Simulation summary

Within r2SCAN molecular dynamics, one impact of a neutral 75 eV Ar atom on Si(100)-(2×1), with one Cl on each dimer atom (incident along the normal, aimed at a point 0.1 Å from the highest Si atom, on a line that passes 0.75 Å from Cl 1.9 Å above the top and 0.10 Å from Si at the top, slab at 0 K, at the moment of the greatest force on the projectile) (remark: one trajectory, not a mean) is found to have a force acting on the projectile of 70.2 eV/Å, an instantaneous distance of the projectile from the nearest chlorine atom of 1.35 Å, a projectile depth coordinate measured from the host's highest atom (positive into the solid) of -2.80 Å and a kinetic energy (KE) of the impinging particle of 41.59 eV.